r²SCAN gives CoPt<sub>2</sub>Ni<sub>3</sub>Si<sub>6</sub> (space group No. 99) (remark: doubtful: it includes the strain energy of another functional's geometry) a formation energy of -0.4 eV/atom.
rev-vdW-DF2 gives SnReS<sub>2</sub>Se<sub>2</sub> (space group No. 156) a formation energy of -0.2 eV/atom.
GGA-PBE gives ZrTiSi2 (space group Pmn21) (-1.5% biaxial strain in the (001) plane) a d<sub>max</sub> from Si to its first coordination shell of 2.933 angstrom and an ε<sub>zz</sub> (z normal to the (001) plane) of 0.784 %.
AM05 predicts that MgZnGeO<sub>4</sub> (space group No. 74) (+1% uniaxial strain along [100]) has a calculated minimum direct band gap of 1.985 eV.
GGA-PBEsol gives Si<sub>2</sub>CO<sub>6</sub> (space group No. 5) a bulk modulus K of 81 GPa.
GFN1-xTB (tight binding) predicts that a two-dimensional crystal of Zr<sub>2</sub>SnPtSe<sub>8</sub> (+1.6% uniaxial strain along a shortest lattice vector) has a calculated minimum direct band gap of 0.195 eV.
GFN1-xTB (tight binding) predicts that In<sub>2</sub>PAs (space group No. 115) (at 1 GPa) has a lowest optical phonon frequency at Γ (imaginary shown as negative) of 25.49 cm-1.
LDA predicts that SiPBr (space group No. 46) (+3% uniaxial strain along [001], other dimensions held) has a calculated minimum direct band gap of 1.196 eV.
Stillinger-Weber (force field) gives Hg<sub>4</sub>STe<sub>2</sub>Se (space group No. 25) a volume of 30 Å3/atom.
SevenNet-0 (machine-learned potential) predicts that Zr<sub>2</sub>CN (space group No. 15) has a volume of 13 Å3/atom.
r²SCAN predicts that W<sub>2</sub>CTa (space group No. 166) has a formation energy of 0.0 eV/atom.
GGA-PBEsol gives Ni<sub>4</sub>SiGe<sub>3</sub> (space group No. 6) (-2% biaxial strain in the (001) plane) an average DOS within approximately ±0.2 eV of the Fermi level of 0.319 states/eV per atom, a strain energy per atom of 8.550 meV per atom and an average in-plane stress (tensile positive) of -5.364 GPa.